Calculated properties

Within harmonic transition-state theory on RPBE//rev-vdW-DF2, the reaction Ir(acac)* + H* → Ir* + Hacac* on Ir(211) (Hacac: acetylacetone (enol), acac: acetylacetonate) (remark: a much lower path may exist; DFT didn't follow the whole path) is found to have a log10 of the forward reaction rate per site in s⁻¹ at unit coverages and 200 °C of -0.7, a log10 of the forward reaction rate per site in s⁻¹ at unit coverages and 300 °C of 1.8, a log10 of the forward reaction rate per site in s⁻¹ at unit coverages and 400 °C of 3.5 and a log10 k_b (s⁻¹ per site, unit coverages) at 300 °C of 7.1.